Simulation summary

rev-vdW-DF2 gives the band of the bend of CH bonded to two C (the 4th highest in wavenumber of 8 such; 2 modes per cell) at the reacting site after the step O-H* + SiPh(OMe)3 → O-SiPh(OMe)2* + MeOH on (101)-oriented alpha-cristobalite SiO2 with 4.9 Q3 Si-OH surface sites per nm² (1.6 nm² cell) (remark: such values missed their lab check in r2SCAN+rVV10; the product may have lower forms) an intensity-weighted band center in the harmonic approximation of 980 cm^-1.